Compound, Method, Remark, Result
"Fm-3m Au(100)/P-6m2 WC(10-10) stack, fit 3", r²SCAN+rVV10, -, work of separation per unit area 2.84 J/m^2; minimum distance across the interface d_min 2.18 Å; Φ(Au) − Φ(WC) -0.361 eV
Pm-3m YAg(110)/F-43m HfPdSn(110) stack, r²SCAN+rVV10, this method failed a lab check: work of separation, work of separation per unit area 2.71 J/m^2
Fm-3m Cu(110) on Fdd2 Ba3P4(100), r²SCAN+rVV10, this method failed a lab check: work of separation, work of separation per unit area 1.70 J/m^2
"P63mc AlN(0001)B/R-3m Ca2Pt3O8(0001) stack, fit 2", r²SCAN+rVV10, -, work of separation per unit area 2.70 J/m^2; minimum distance across the interface d_min 2.01 Å; potential step due to the interface dipole 2.82 eV
P4/mcc NbTe4(110)/Fm-3m Au(110) stack, r²SCAN+rVV10, -, work of separation per unit area 0.862 J/m^2; minimum distance across the interface d_min 2.65 Å; Φ(NbTe4) − Φ(Au) -1.09 eV
"P63/mmc MnTe(0001)/F-43m ZnSe(111)B stack, fit 2", r²SCAN+rVV10, -, work of separation per unit area 0.311 J/m^2; minimum distance across the interface d_min 2.64 Å; potential step due to the interface dipole -0.954 eV
P-3m1 Sb2Te(0001)/Pmc21 AlGaN2(100) [wurtzite (11-20)] stack, r²SCAN+rVV10, this method failed a lab check: work of separation, work of separation per unit area 0.577 J/m^2
Pm-3m LaAlO3(110)/Pm-3m Ca3SnO(110) stack, r²SCAN+rVV10, -, work of separation per unit area 1.02 J/m^2; minimum distance across the interface d_min 2.16 Å; potential step due to the interface dipole 0.0765 eV
Pt(001) on AlF3(11−20) (rhombohedral trifluoride structure), r²SCAN+rVV10, this method failed a lab check: a work of adhesion's change between two substrates, "interface separation energy 0.290 J/m^2; min(W_sep, 2γ_metal) 0.288 J/m^2; equilibrium wetting angle θ_eq 152 degrees"
C2/c Nb2O5(100)/Fm-3m ZrO2(110) stack, r²SCAN+rVV10, -, work of separation per unit area 1.81 J/m^2; minimum distance across the interface d_min 1.92 Å; potential step due to the interface dipole 2.28 eV
"I4/mmm Ba2PbO4(001)/F-43m InP(110) stack, fit 2", r²SCAN+rVV10, -, work of separation per unit area 0.841 J/m^2; minimum distance across the interface d_min 1.60 Å; potential step due to the interface dipole -2.38 eV
P-31m Ta2N(10-10)/Fd-3m Y2Ti2O7(100) stack, r²SCAN+rVV10, this method failed a lab check: work of separation, work of separation per unit area 2.16 J/m^2
P63/mmc Ta2AlC(0001) on Pnma Ru2Si(001), r²SCAN+rVV10, -, work of separation per unit area 5.47 J/m^2; minimum distance across the interface d_min 2.49 Å; Φ(Ta2AlC) − Φ(Ru2Si) 0.486 eV
P-3m1 Sb2Te(0001) on P6/mmm YCu5(0001), r²SCAN+rVV10, -, work of separation per unit area 1.57 J/m^2; minimum distance across the interface d_min 2.61 Å; Φ(Sb2Te) − Φ(YCu5) -0.266 eV
Pm-3m ScAl3(110)/Fd-3m Lu2Sn2O7(110) stack, r²SCAN+rVV10, this method failed a lab check: work of separation, work of separation per unit area 3.29 J/m^2
Pnnm Bi2O2S(110) on R-3m Bi2GeTe4(0001), r²SCAN+rVV10, -, work of separation per unit area 0.275 J/m^2; minimum distance across the interface d_min 3.30 Å; potential step due to the interface dipole -0.0218 eV